At the HISS level, CdGd$_3$O [No. 166] (-3% strain along [0001], no Poisson relaxation) shows a net magnetic moment of 0.00 μB per atom.
At the PBEsol+SOC level, PtCo$_2$ [No. 227] (all spins aligned parallel) shows a net magnetic moment of 1.26 μB per atom.
According to r2SCAN+rVV10, CrBi3Se6S2 [C2/m] has a formation energy of -0.29 eV per atom.
According to r2SCAN, TiFe$_4$Al$_8$ [No. 139] (5 GPa) (remark: doubtful) has a volume of 13.4 Å³ per atom.